Simulation summary

[DFT (r2SCAN)] amorphous InGaZnO4 cooled from the melt at 3 K/ps, In atom (bonded to 6 O at 2.06 to 2.45 Å), defect-free, quenched sample 2 (remark: such values missed their lab check, which had only other elements; a learned potential made the glass): QCC C_Q for In-115 = 225 MHz, electric field gradient asymmetry parameter = 0.76